Compound & System & Method & Remark & Segregation energy at the most stable site, relative to a substitutional site in bulk Al3Sc (negative = favorable segregation) [eV] \\
\hline
Ru substituting for Sc at the coincidence interface of Al3Sc(111) with two sheets of graphene & one solute atom per 0.87 nm², matched at 3:16 surface cells, rotated by 30°, graphene strained by 1.8% and 1.8% & rev-vdW-DF2 & not checked against measurements; an idealized interface, with no sites tried inside the graphene & -1.03 \\
Co-for-Sc substitution at the coincidence-type interphase boundary between (111)-oriented Al3Sc and (0001)-oriented Ru & A = 0.87 nm² per solute, coincidence lattice of 3:13 surface meshes, azimuthal rotation 16.1°, Ru strained by 2.7% and 2.7% & DFT-PBEsol & not checked against measurements; an idealized interface, with no sites tried inside the Ru & -1.39 \\
Al-site Ru at the commensurate Al3Sc(111)/TiN(111) heterointerface, Ti-terminated on the TiN side & 1 solute per 0.87 nm², 1:4 surface unit cell match, twist angle 0°, TiN strain -3.4% and -3.4% & DFT-PBEsol & not checked against measurements; an idealized interface, with no sites tried inside the TiN & 0.29 \\